DFT results

Task: estimate the optB88-vdW result for a neutral Pd-on-Al antisite in Mg5PdAl [P4/mmm] (supercell of 56 atoms).
Answer: N(E) within ~0.4 eV of EF 0.338 states/eV per atom

Q: What does HISS give for a two-dimensional crystal of Hf2TiS5Se [Cm] (2 ML)?
A: The calculated minimum vertical band gap is 1.701 eV.

Task: estimate the r2SCAN result for a neutral C-site vacancy (next to 3 Mo and 3 Ta) in TaNbMo2C2 [P3m1] (pure-element reservoirs, 24-atom supercell).
Answer: energy of formation 2.63 eV

Q: What does rSCAN give for Cs2AgCoCl6 [P-3m1] (remark: doubtful: it includes the strain energy of another functional's geometry)?
A: The formation energy per atom is -1.40 eV per atom.

Task: estimate the r2SCAN result for Sc substituting for In in InSb [P3m1] (1 in 18).
Answer: calculated widest gap in the density of states around EF 0.317 eV and calculated HOMO-LUMO energy gap ΔEHL 0.317 eV
Experiment gives undoped InSb (zincblende, F-43m) a band gap of 0.17 eV (300 K).

Task: estimate the WC result for the (110) facet of Ag2MnCr2S6 [C2/m] (film 10.1 angstroms in thickness).
Answer: net spin moment 0.82 μB per atom

Q: What does mBEEF give for the (100) facet of YbCr2Si2 [I4/mmm] (film 3.7 angstroms in thickness)?
A: The N(E) within ~0.2 eV of EF is 0.628 states/eV per atom and the spin polarization near EF is -13.12 %.

Task: estimate the r2SCAN result for YbB12 [Fm-3m].
Answer: formation energy per atom -0.23 eV per atom

Q: What does r2SCAN give for ZrAuAl2 [P4/mmm]?
A: The N(E) within ~0.4 eV of EF is 0.378 states/eV per atom.

Q: What does r2SCAN give for a Zr dopant on a Ti site in TiNb2C2 [C2/c] (1 out of 6)?
A: The N(E) within ~0.4 eV of EF is 0.488 states/eV per atom.

Q: What does r2SCAN give for a two-dimensional crystal of Hf5S8Se2?
A: The valence band maximum below the vacuum level is 6.44 eV.

Q: What does r2SCAN give for a neutral Ir interstitial in Sc2Ir5P2 [P4/mmm] (pure-element reservoirs, 36-atom supercell) (remark: doubtful)?
A: The energy of formation is 4.13 eV.

Q: What does HSE06 give for MgAs3P [Pc]?
A: The calculated VBM–CBM gap is 0.73 eV.

Task: estimate the r2SCAN result for Cu2ZnTiS4 [Pmn21].
Answer: median energy of optical excitations 2.932 eV

Task: estimate the r2SCAN result for Pd3CuGa2 [Ibam].
Answer: lattice constant a 5.118 Å, unit-cell parameter b 13.15 Å, lattice parameter c 5.202 Å, calculated density 9.911 g/cc, mean nearest-neighbour (NN) spacing 2.494 Å and shortest interatomic distance 2.473 Å

Q: What does r2SCAN give for SnC6Si [I-4]?
A: The formation energy per atom is 0.74 eV per atom.